[r2SCAN] Ca3Fe2O6 in I4/mmm, #139: density = 4.01 g/cm³, energy above competing phases = 31 meV/atom, cohesive energy = 5.50 eV/atom